According to r²SCAN, AlNiTa (space group F-43m, #216) (temperature: 300) has a lattice thermal conductivity along c at 300 K by the Boltzmann equation in r2SCAN of 40.60 W/(m K).